Simulation summary

SrMgAgZn in R3m by r²SCAN => PDOS(E$_F$) of strontium 4d orbitals per eV per atom of Sr 0.66, PDOS(E$_F$) of silver 4d orbitals per eV per atom of Ag 0.031, PDOS(E$_F$) of zinc 3d orbitals per eV per atom of Zn 0.004
NaC$_2$O$_3$N$_2$H$_3$ in P2$_1$/m by r²SCAN => single-crystal elastic constant C46 0.8 GPa